α-In2Se3/α-In2Se3 bilayer (top layer fourfold side up, bottom layer fourfold side down) undergoing interlayer translation from AbBcA BaCcB to AbBcA CbAaC, εxx = εyy = +4%, atomic planes listed from the bottom, A/B/C for anions and a/b/c for cations
functional: optB86b-vdW
remark: not checked against measurements; rough, as the gap is nearly or fully closed; sensitive to the choice of valence shells
EDW (shear wall, FK model): 0.691 eV/nm
FK-model line energy of a tensile stacking boundary: 1.239 eV/nm
domain wall (DW) width (tensile type, Frenkel-Kontorova estimate): 4.70 nm